Simulation summary

r²SCAN+rVV10 run on Co2Ni2Ga3Hg in Fmmm finished: density of states within about 0.4 eV of the Fermi level = 0.455 states/eV per atom, spin polarisation near the Fermi level = -15.52 %, largest spin moment on one atom = 1.298 μB
MS0 run on Co₄Ru₂ScZrC₂ in I4/mmm finished: density of states within about 0.4 eV of the Fermi level = 0.356 states/eV per atom, spin polarisation near the Fermi level = 41.88 %, largest spin moment on one atom = 1.041 μB
HSE12s run on ScY₂MgN in P4/mmm finished: density of states within about 0.4 eV of the Fermi level = 0.486 states/eV per atom
rev-vdW-DF2 run on Cd₂Ca₇SrBa₂ in I4mm finished: density of states within about 0.4 eV of the Fermi level = 1.207 states/eV per atom
GGA-PBEsol run on Ni3RhSi8 in Pm-3m finished: density of states within about 0.4 eV of the Fermi level = 0.197 states/eV per atom, shear modulus (Hill average) = 63.89 GPa, Young's modulus (Hill average) = 170.3 GPa, highest zone-centre vibration of the computed cell = 442.5 cm⁻¹, Poisson's ratio (Hill average) = 0.333, longitudinal speed of sound in a polycrystal = 7.008 km/s
LDA (VWN) run on BaAgO2 in P4/mmm finished: density of states within about 0.4 eV of the Fermi level = 0.263 states/eV per atom
LDA run on W₂Cr₇V₃ in Immm finished: density of states within about 0.4 eV of the Fermi level = 0.645 states/eV per atom
GGA-PBEsol run on La6P2Se3S in C2 finished: density of states within about 0.4 eV of the Fermi level = 0.466 states/eV per atom, highest zone-centre vibration of the computed cell = 267.6 cm⁻¹, energy of mixing from La3PSe2 and La3PS2 in the Immm structure = 2.749 meV/atom
AM05 run on NbPd2 in C2/m finished: density of states within about 0.4 eV of the Fermi level = 0.629 states/eV per atom
GGA-PBEsol run on HfTaPd10 in C2/m finished: density of states within about 0.4 eV of the Fermi level = 0.524 states/eV per atom
WC run on NiNbSi in P4/nmm finished: density of states within about 0.4 eV of the Fermi level = 0.694 states/eV per atom
GGA-PBEsol run on Ag₅CuHf₆ in Cmm2 finished: density of states within about 0.4 eV of the Fermi level = 0.507 states/eV per atom
GGA-PBEsol run on W4GeSi7 in P4mm finished: density of states within about 0.4 eV of the Fermi level = 0.144 states/eV per atom, shear modulus (Hill average) = 192.8 GPa, Young's modulus (Hill average) = 450.8 GPa, elastic constant C11 = 486.7 GPa, elastic constant C12 = 69.11 GPa, elastic constant C13 = 100.7 GPa
MS0 run on Au₂LaSi₂ in Fmmm finished: density of states within about 0.4 eV of the Fermi level = 0.252 states/eV per atom
SCAN+rVV10 run on rock-salt InAs in Fm-3m finished: density of states within about 0.4 eV of the Fermi level = 0.468 states/eV per atom
r²SCAN run on Ag₂NiY₃ in C2/m finished: density of states within about 0.4 eV of the Fermi level = 0.661 states/eV per atom, highest zone-centre vibration of the computed cell = 173.2 cm⁻¹
r²SCAN run on VHfN₂ in P-6 finished: density of states within about 0.4 eV of the Fermi level = 0.638 states/eV per atom
HSE12s run on VZrGe in P4/nmm finished: density of states within about 0.4 eV of the Fermi level = 0.375 states/eV per atom
r²SCAN run on Pd₈B₃C in P422 finished: density of states within about 0.4 eV of the Fermi level = 0.370 states/eV per atom
GGA-PBEsol run on CuSrO₂ in Cmmm finished: density of states within about 0.4 eV of the Fermi level = 0.210 states/eV per atom
GGA-PBEsol run on Cu₂Sn₂Ca₃As₄ in P-3m1 finished: density of states within about 0.4 eV of the Fermi level = 0.158 states/eV per atom, shear modulus (Hill average) = 30.50 GPa, Young's modulus (Hill average) = 76.34 GPa, elastic constant C11 = 121.2 GPa, elastic constant C12 = 41.20 GPa, elastic constant C13 = 23.23 GPa
AM05 run on SrCaPtAu in C2 finished: density of states within about 0.4 eV of the Fermi level = 0.371 states/eV per atom
SG4 run on Lu₂Ba₃O₇ in I4/mmm, pressurized to 6 GPa finished: density of states within about 0.4 eV of the Fermi level = 0.779 states/eV per atom
PBEsol+SOC run on Ni₄CaO₈ in R-3m, uniaxial [0001] strain of -1.5% finished: density of states within about 0.4 eV of the Fermi level = 0.575 states/eV per atom, largest spin moment on one atom = 1.298 μB, largest orbital moment on one atom, in size = 0.099 μB
r²SCAN+SOC run on Cu₄Zr₆TiSc in I4mm finished: density of states within about 0.4 eV of the Fermi level = 0.691 states/eV per atom
r²SCAN run on Ga₃In₃Sc₄La₂ in I4/mmm finished: density of states within about 0.4 eV of the Fermi level = 0.624 states/eV per atom, highest zone-centre vibration of the computed cell = 232.2 cm⁻¹, energy of mixing from LaSc2In3 and LaSc2Ga3 in the P4/mmm structure = 30.26 meV/atom
r²SCAN run on Ti₄As₄TeSe₃ in C2 finished: density of states within about 0.4 eV of the Fermi level = 0.219 states/eV per atom, highest zone-centre vibration of the computed cell = 307.3 cm⁻¹, energy of mixing from TiAsTe and TiAsSe in the Immm structure = 14.35 meV/atom
HSE03 run on OsCuLa₂Si₆ in Amm2 finished: density of states within about 0.4 eV of the Fermi level = 0.283 states/eV per atom, energy of mixing from LaCuSi3 and LaOsSi3 in the I4mm structure = -24.39 meV/atom
r²SCAN run on InAl₂GaP₂Bi₂ in Amm2 finished: density of states within about 0.4 eV of the Fermi level = 0.064 states/eV per atom, highest zone-centre vibration of the computed cell = 370.3 cm⁻¹, energy of mixing from InGa3P2Bi2 and InAl3P2Bi2 in the Amm2 structure = 1.668 meV/atom
HSE06 run on alpha-Ti finished: density of states within about 0.4 eV of the Fermi level = 0.690 states/eV per atom
HSE06 run on Mn2FeCoHfZrSi4 in P2 finished: density of states within about 0.4 eV of the Fermi level = 0.251 states/eV per atom, spin polarisation near the Fermi level = -5.39 %, largest spin moment on one atom = 3.648 μB
HSE12 run on ZrSe in Pnma, same cell size and shape as TiSe finished: density of states within about 0.4 eV of the Fermi level = 0.231 states/eV per atom